Computed values

Q: What does rev-vdW-DF2 give for the band of the Si-O stretch of OH bonded to Si (2 modes per cell) at the reacting site after the step Hf-O-H* + SiH(NMe2)3 → Hf-O-SiH(NMe2)2* + HNMe2 (earlier: HfCl4 binds at O-H and loses Cl as HCl, then H2O replaces the grafted group's Cl with OH, releasing HCl (three times)) on α-cristobalite SiO2(101) with a single-silanol density of 4.9 nm⁻² (cell area 1.6 nm²) (remark: not checked against measurements; the product may have lower forms)?
A: The infrared intensity (per cell, field normal to the surface) is 57 km/mol.